Task: estimate the rev-vdW-DF2//r2SCAN+rVV10 result for the ligand transfer F* + SiCl3(CH3) → Cl* + SiFCl2(CH3), which hands Cl to a top La atom (originally bonded to 9 F) on LaF3(0001) (1.33 nm^2 surface supercell) (remark: r2SCAN+rVV10 missed its lab check on barriers; other bonds change too).
Answer: forward activation energy, relative to the initial state (IS) 0.29 eV, E_TS relative to the separated reactants -0.18 eV, activation energy of the reverse reaction, measured from the adsorbed products 0.89 eV and highest overall barrier between any state and a later state, with the desorption step counted 0.55 eV